Computed values

Calculations on a F$_{\mathrm{O}}$-S$_{\mathrm{O}}$ pair in m-hafnia (charge 0, spin 1/2, on the O site with 3 Hf at a mean 2.08 Å and the O site with 3 Hf at a mean 2.08 Å, about C1 symmetry, nucleus: Hf with 7 O at 2.05 to 2.26 Å, 3.17 Å from the atom with the most spin) with HSE06 (remark: hardly checked against measurements for such a metal; this charge is never the stable one; the orbital term is left out, and may be large; the isotropic part lacks core polarization) yield an isotropic hyperfine coupling constant of ¹⁷⁷Hf of -19.6 MHz and a ¹⁷⁷Hf dipolar HFC A$_{dip}$ (A∥ = A$_{iso}$ + 2A_dip) of 4.73 MHz.